At the PBEsol+DMFT level, La3Ni2C6 (I4/mmm) shows a highest long-lived on-site d-electron moment in the paramagnetic (PM) phase of 0.039 Bohr magnetons, a max. d-shell μ_inst of 0.917 Bohr magnetons and a quasiparticle mass enhancement of 1.021.
According to PBEsol+DMFT, Co2C (P-31m) has a highest long-lived on-site d-electron moment in the paramagnetic (PM) phase of 0.254 Bohr magnetons, a max. d-shell μ_inst of 1.456 Bohr magnetons and a quasiparticle mass enhancement of 1.593.
At the PBEsol+DMFT level, Ti4Mo3 (Cm) (at 15 GPa) shows a highest long-lived on-site d-electron moment in the paramagnetic (PM) phase of 0.159 Bohr magnetons, a max. d-shell μ_inst of 1.742 Bohr magnetons and a quasiparticle mass enhancement of 1.142.
According to PBEsol+DMFT, Fe6In2SnPb3 (Imm2) (at 9 GPa) (remark: not the ground state) has a highest long-lived on-site d-electron moment in the paramagnetic (PM) phase of 1.643 Bohr magnetons, a max. d-shell μ_inst of 2.224 Bohr magnetons and a quasiparticle mass enhancement of 4.280.